Task: estimate the r²SCAN result for Os3ReScHo(02-21) surface [No. 160].
Answer: surface energy 2.6 J/m²

Q: What does r²SCAN give for aluminum(III) oxide(10-14) surface [No. 194]?
A: The surface energy is 1.5 J/m².
As measured, Al2O3 (phase not stated) has a mean surface energy of 0.905 J/m² (polycrystal).

Q: What does r²SCAN give for NbCa2O4(001) surface [No. 61]?
A: The surface energy is 0.9 J/m².

Task: estimate the r²SCAN result for Sn2Ba3Te6(0001) surface [No. 167].
Answer: surface energy 0.2 J/m²

Task: estimate the r2SCAN+rVV10 result for RuSc6Te2(21-30) surface [No. 189].
Answer: surface energy 1.1 J/m²

Task: estimate the r2SCAN+rVV10 result for the (01-12) surface of KNbTe2 [R3m] (remark: may be polar).
Answer: surface energy 0.4 J/m²

Q: What does r²SCAN give for Al9Co2Ba(20-21) surface [No. 191] (spin-unpolarized)?
A: The surface energy is 1.4 J/m².

Task: estimate the r²SCAN result for Pt4Ir4W3Ta(011) surface [No. 38].
Answer: surface energy 2.7 J/m²

Q: What does r2SCAN+rVV10 give for the (110) surface of Ta3Nb [Fm-3m]?
A: The surface energy is 2.8 J/m².

Task: estimate the GGA-PBEsol result for V11Se16(100) surface [No. 2].
Answer: surface energy 0.4 J/m²

Task: estimate the r²SCAN result for GaIr2(102) surface [No. 123].
Answer: surface energy 1.7 J/m²

Q: What does r²SCAN give for Pd2RhCa3Sr3(21-30) surface [No. 189]?
A: The surface energy is 0.6 J/m².

Task: estimate the r²SCAN result for Lu8O11(010) surface [No. 9].
Answer: surface energy 1.8 J/m²

Task: estimate the r²SCAN result for AuCu4Er(111) surface [No. 216] (different surface termination).
Answer: surface energy 1.6 J/m²

Q: What does r²SCAN give for InAuZn14S16(101) surface [No. 121]?
A: The surface energy is 0.5 J/m².

Q: What does GGA-PBEsol give for W8Ta3N18(320) surface [No. 38]?
A: The surface energy is 2.5 J/m².

Task: estimate the r²SCAN result for the (0001) surface of KIrS2 [P-3m1].
Answer: surface energy 0.6 J/m²

Q: What does r²SCAN give for Ba2C3(101) surface [No. 58]?
A: The surface energy is 0.5 J/m².

Q: What does r²SCAN give for Al7GaLa7PbO24(1-10) surface [No. 1] (remark: may be polar)?
A: The surface energy is 1.4 J/m².

Q: What does r²SCAN give for Sn3Hg2IrNa3(30-31) surface [No. 189]?
A: The surface energy is 0.6 J/m².

Q: What does r2SCAN+rVV10 give for cinnabar mercury(II) telluride(10-12) surface?
A: The surface energy is 0.3 J/m².

Q: What does r2SCAN+rVV10 give for BiK3O(20-1) surface [No. 8] (remark: may be polar)?
A: The surface energy is 0.3 J/m².

Q: What does r²SCAN give for RuNi2Ta(001) surface [No. 123]?
A: The surface energy is 2.8 J/m².

Task: estimate the r²SCAN result for HfMgAs2(100) surface [No. 141].
Answer: surface energy 0.6 J/m²

Q: What does r²SCAN give for MgCu2SiS4(120) surface [No. 31]?
A: The surface energy is 0.3 J/m².

Task: estimate the r2SCAN+U result for the (110) surface of Y3Al3Mo2O12 [Ia-3d].
Answer: surface energy 2.4 J/m²

Q: What does r2SCAN+rVV10 give for CdYCsSe3(010) surface [No. 63] (different surface termination)?
A: The surface energy is 0.4 J/m².

Task: estimate the r²SCAN result for Co5SiB2(213) surface [No. 140].
Answer: surface energy 2.4 J/m²

Q: What does r²SCAN give for CuLi2P(0001) surface [No. 194]?
A: The surface energy is 0.5 J/m².

Q: What does r2SCAN+rVV10 give for AuBa3O4(211) surface [No. 139] (remark: may be polar)?
A: The surface energy is 0.9 J/m².

Task: estimate the r²SCAN result for the (201) surface of Ti2ReGa5 [P4/mmm].
Answer: surface energy 1.2 J/m²

Task: estimate the r²SCAN result for the (112) surface of HfPt5Si [P4/mmm].
Answer: surface energy 1.8 J/m²